Calculated properties

When Sr3AsBr3 (space group Pm-3m) is calculated with GGA-PBEsol, the direction-averaged hole mass m$_{h}$ (harmonic mean) is 0.334 mₑ, the polycrystalline shear modulus in the Voigt-Reuss-Hill approximation is 20.16 GPa, the VRH Young's modulus is 50.14 GPa, the elastic constant C$_{11}$ is 80.87 GPa and the elastic constant C$_{12}$ is 8.47 GPa.